Simulation summary

formula  symmetry  theory  formation enthalpy [eV per atom]
LiScSi  P-62m  r2SCAN meta-GGA  -0.60
Ru2ZrSn  Fm-3m  r2SCAN meta-GGA  -0.66